First-principles data

Crystal, Symmetry, Functional, Result
Na2PmSmS4, "P2/m, monoclinic", r2SCAN, energy separation between the two highest valence bands 0.00 eV
Li5Mg2Ag5, "C2/m, monoclinic", r2SCAN, average volume per atom 16.9 Å3/atom